Simulation summary

| Compound | System | Theory | Zero-point vibrational energy (ZPVE) correction to the barrier height, measured from the adsorbed state [eV] | Zero-point energy correction to the transition-state energy relative to the separated reactants [eV] | ZPE contribution to the adsorption energy of the precursor state before reaction [eV] | Difference in zero-point energy between the separated products and the separated reactants (products minus reactants) [eV] |
|---|---|---|---|---|---|---|
| stepped Si(001)-2x1:H surface, SB steps, rebonded edge structure | reaction SiCl4(g) + H* → SiCl3* + HCl(g) (exchange with a surface group; the two bonds swap partners) at a surface Si atom that is rebonded to a step, in-plane supercell area 4.73 nm² | r²SCAN+rVV10 | -0.08 | -0.06 | 0.01 | -0.05 |